## InAsP2Se6 in P21
HSE06 results
mean distance from In to its 12 nearest neighbours: 3.658 Å